Calculated properties

* Sn7Si (tin silicide) [P-43m]: DFT-PBEsol volume per atom 33.0 Å^3/atom